DFT results

Compound & Space group & System & Method & Remark & Result \\
\hline
the reaction Ir(cyclo[CCHCHCHCH])(C2H4)2* → Ir(C2H4)2* + cyclo[CCHCHCHCH]* on Ir(111) & - & - & RPBE//rev-vdW-DF2 & this method puts whole depositions too far uphill & reaction energy (each species adsorbed separately) 0.51 eV \\
NbP & I41md & free-standing 0.42 nm diameter [110] nanowire, 4 atoms per repeat, as Nb2P2 & PBEsol on rescaled r2SCAN geometries & the relaxation wasn't fully converged & largest atomic magnetic moment 0.94 μB; lowest atomic magnetic moment (negative if opposed to the largest) -0.68 μB; net sum of the atomic magnetic moments (per 4-atom cell) 0.26 μB \\
gas-phase dissociative ionization e⁻ + Hnacnac → CH3NC(CH3)CHC(CH3)NH + CH3⁺ + 2 e⁻ & - & parent molecule: N,N'-dimethyl-2,4-pentanediimine (enamine) & B2GP-PLYP-D3(BJ)//ωB97X-D3(BJ) & this method's mean absolute error is over its lab check's limit; spin-contaminated & thermochemical threshold energy at 0 K 12.97 eV \\
In-Ga-O in the amorphous phase (In:Ga at. ratio 2:1) & - & O atom (bonded to 1 In and 2 Ga; 2.83 Å from the defect) at an O vacancy holding one H (charge +1; as H on metal; the missing O was bonded to 3 In and 1 Ga; nearest metals In at 2.1 Å, Ga at 2.1 Å, In at 2.4 Å, In at 2.6 Å and In at 3.3 Å) & DFT-r2SCAN & not checked against measurements; a learned potential made the glass; without the cell's charged background, about 0.2 eV higher per unit of positive charge; with the core hole its sign may differ & initial-state O 1s binding-energy shift (relative to its element's mean in the defect-free film) 0.81 eV; initial-state O 1s binding-energy shift (relative to the same atom without the defect) 0.26 eV \\
SiCl4 adsorbed on fluorinated MgO(111), with 13.1 bridging F per nm² & - & coverage 1.09 per nm², intact & r2SCAN+rVV10 & not checked against measurements & adsorption energy (negative if bound) -0.34 eV \\
gaseous AsPhCl2 & - & name: dichloro(phenyl)arsine & ωB97M-V//ωB97X-D3(BJ) & - & change in the cation's energy on relaxing from the neutral's geometry -0.43 eV; change in the anion's energy on relaxing from the neutral's geometry -1.41 eV \\
amorphous SiO₂ with 4.1 OH/nm² & - & reaction [C4H7O2]* + HfCp(NMe2)3 → NMe2* + [C4H7O2]Hf(C5H5)(NMe2)2 (HfCp(NMe2)3 = (cyclopentadienyl)tris(dimethylamido)hafnium) at a full inhibitor layer of butanoic acid (bound by nPrCOOH + OH* → C4H7O2* + H2O; 3.4 per nm²), 1.45 nm² cell, gas at 10 Pa & transition-state theory on HSE06-D3(BJ)//r2SCAN+rVV10 & not checked against measurements; from a constrained structure, not a true saddle; one patch of a glass that a learned potential made; the slab has a lower form; with estimated vibrations & log10 of the net rate per site in s⁻¹, ignoring competing reactions (150 °C) -24.8; log10 of the net rate per site in s⁻¹, ignoring competing reactions (250 °C) -21.0; log10 of the net rate per site in s⁻¹, ignoring competing reactions (350 °C) -18.4 \\
process HF + Si(OH)₃(SiH₂OH) → SiH₃(OH) + SiF(OH)₃ in the aqueous phase & - & undissociated molecules at 1 mol/L in pure water, no explicit solvent & ωB97M-V/SMD//B3LYP-D4 & checked against only a few measurements; the continuum hydrates HF too weakly & Gibbs energy of reaction at 25 °C -173.0 kJ/mol; electronic energy of reaction -163.9 kJ/mol \\